Calculated properties

When monoclinic Sr-In-Sn compound Sr2In5Sn4 (space group #12) is calculated with r²SCAN, the absorption of a small sphere in water (400 to 700 nm) is 12 μm²/μm³ and the absorption of a small sphere in water (700 to 1350 nm) is 3.4 μm²/μm³.

When orthorhombic La-Ni-Al compound LaNiAl4 (space group #51) is calculated with r²SCAN, the mean Bader basin volume (La) is 23.4 Å³, the mean Bader basin volume (Ni) is 28.5 Å³ and the mean Bader basin volume (Al) is 14.5 Å³.

When hexagonal Hf-Nb-Bi compound Hf6NbBi2 (space group #189) is calculated with r²SCAN, the mean Bader charge (Hf) is 0.84 e, the mean Bader charge (Nb) is -1.74 e and the mean Bader charge (Bi) is -1.66 e.

When orthorhombic cesium potassium copper iodide CsKCu2I4 (space group #23) is calculated with r²SCAN+rVV10, the formation energy is -0.88 eV per atom.

We ran r²SCAN+rVV10 on CdI2-type MgI2 and found that its field gradient Vzz (Mg) is 0.00 ×10²¹ V/m², its field gradient Vzz (I) is -4.35 ×10²¹ V/m², its field gradient's asymmetry (I) is 0.00, its quadrupole coupling size (I) is 72.3 MHz and its highest NQR line (I) is 21.7 MHz.

When orthorhombic tantalum niobium molybdenum boride TaNbMo2B4 (space group #38) is calculated with r²SCAN, the interband ε2 (0.5 eV) is 35, the interband ε2 (0.75 eV) is 38, the interband ε2 (1 eV) is 33, the interband ε2 (1.25 eV) is 26, the interband ε2 (1.5 eV) is 28 and the interband ε2 (2 eV) is 18.

We ran r²SCAN on tetragonal Na2CuSiS4 (space group #82) and found that its site moments (Cu) is 0.42 μB and its site moments (S) is 0.08 μB.

We ran r²SCAN on monoclinic barium indium niobium oxide BaInNbO5 (space group #15) (remark: elastically unstable) and found that its density is 5.62 g/cm³.

We ran r²SCAN on orthorhombic Nb-Rh compound Nb5Rh (space group #65) and found that its width of hyperbolic range is 0.00 eV and its mean interband ε2 from 800 to 2500 nm is 67.

We ran r²SCAN on Y3HfRu4 (space group P4/mmm) and found that its interband ε2 (0.5 eV) is 43, its interband ε2 (0.75 eV) is 16, its interband ε2 (1 eV) is 7.3, its interband ε2 (1.25 eV) is 9.7, its interband ε2 (1.5 eV) is 15 and its interband ε2 (2 eV) is 14.

We ran r²SCAN+rVV10 on monoclinic cesium chromium selenide Cs3Cr2Se4 (space group #15) and found that its site moments (Cr) is 3.21 μB.

When orthorhombic GeF2 (space group #62) is calculated with r²SCAN+rVV10, the bulk over shear modulus is 1.40, the longitudinal sound speed is 3.13 km/s, the transverse sound speed is 1.89 km/s, the mean sound speed is 2.09 km/s, the Debye temperature is 250 K and the minimum lattice thermal conductivity is 0.62 W/(m K).